First-principles data

crystal  system  method  remark  Ga 1s binding energy shift in the initial-state approximation, relative to the Ga mean in the pristine film [eV]  initial-state chemical shift of the Ga 1s XPS binding energy from the same atom's defect-free value [eV]
low-density amorphous InGaZnO4 (4.75 g/cm³)  Ga atom (bonded to 4 O; 2.45 Å from the defect) at an O vacancy holding two H (charge +2; as one H on metal and a hydroxyl; the missing O was bonded to 2 In and 1 Ga; nearest metals Ga at 1.7 Å, In at 2.0 Å, In at 2.4 Å, Ga at 3.3 Å and Zn at 3.8 Å)  r2SCAN  not checked against measurements; a learned potential made the glass; without the cell's charged background, about 0.2 eV higher per unit of positive charge; with the core hole its sign may differ  0.24  0.46